Calculated properties

With hybrid DFT (HSE06), we obtain for chalcopyrite-type ZnGeP$_{2}$(110) surface (5.8 Å film) a theoretical bandgap energy of 0.92 eV. In experiments on bulk ZnGeP2 (chalcopyrite, I-42d), the band gap is 2.2 eV (0 K, direct).

Calculations on B1 Nb1 O4 (space group I4$_{1}$/amd) with DFT (r2SCAN) (remark: doubtful: it includes the strain energy of another functional's geometry) yield a ΔH$_{f}$ of -2.84 eV atom⁻¹.

Calculations on a neutral N vacancy (site 2 of 2) in orthorhombic MgGeN2 (space group Pna21) (32-atom cell) with r²SCAN+D3(BJ)-ATM yield a total spin magnetic moment of the cell of 1 Bohr magnetons and a highest spin magnetic moment among all atomic sites of 0.089 Bohr magnetons.

Calculations on a neutral vacancy on the O sublattice (V$_{\mathrm{O}}$) (site 4 of 4) in ordered Ge$_{0.5}$Si$_{0.5}$O$_{2}$ (space group P2$_{1}$) (24-atom cell) with DFT-PBE yield a mean radial displacement of the defect's first coordination shell (positive outward) of -0.278 Å and a max. displacement of host atoms of 0.388 Å.